Simulation summary

Ba3SrZr2O8 (Amm2) by GGA-PBEsol => formation energy from the elements -3.22 eV/atom